Simulation summary

| crystal | symmetry | system | theory | remark | DOS near EF (about ±0.2 eV) [states/eV per atom] | E_strain [meV atom⁻¹] | ⟨σ∥⟩ (tension positive) [GPa] |
|---|---|---|---|---|---|---|---|
| SnTe2 | P6_3mc | (0001) biaxial strain, ε = -1% | rev-vdW-DF2 | doubtful: it relaxed to a cell whose proportions differ from the given one's by over 8% | 0.569 | 1.167 | -0.571 |